{"formula": "WSiGe", "sg": "#153", "case": "uniaxial strain ∥ [0001]: -0.75%", "xc": "r2SCAN+D3(BJ)-ATM", "E_strain [meV atom⁻¹]": 0.830, "uniaxial stress (tension positive) [GPa]": -2.533}
{"formula": "NbTaRb2O6", "sg": "#123", "xc": "MACE-MPA-0 (machine-learned potential)", "remark": "without LO-TO splitting", "highest-frequency Γ mode without LO–TO splitting [cm⁻¹]": 766}
{"formula": "Hf3Si3N8", "sg": "#166", "xc": "PBE", "CBM effective mass [m0]": 0.50}
{"formula": "alpha-quartz SiO2", "case": "(0001) biaxial strain, ε_∥ = +2.4%, ε_⊥ = 0", "xc": "PBEsol", "E_strain [meV atom⁻¹]": 2.477, "⟨σ_∥⟩ (tension positive) [GPa]": 1.594}